First-principles data

compound; space group; case; theory; remark; log10 of the equilibrium concentration of dissolved P in atoms per host atom at 100 °C; log10 of the equilibrium concentration of dissolved P in atoms per host atom at 400 °C; log10 of the equilibrium concentration of dissolved P in atoms per host atom at 800 °C
rhodium metal (Rh); Fm-3m, cubic; P at a vacancy trap site, vacancies in equilibrium, under 1 bar each of PH3 and H2, if no compound forms; PBEsol on rescaled r2SCAN geometries; "not checked against measurements; it has a very soft mode at the vacancy, so its vibrations are rough; beyond the dilute limit, so only a formal value"; 10.4; 7.1; 5.8
copper (Cu); Fm-3m, cubic; P at a vacancy trap site, vacancies in equilibrium, under 1 bar of P2, if no compound forms; r²SCAN; "not checked against measurements; beyond the dilute limit, so only a formal value"; 7.8; 2.6; 0.2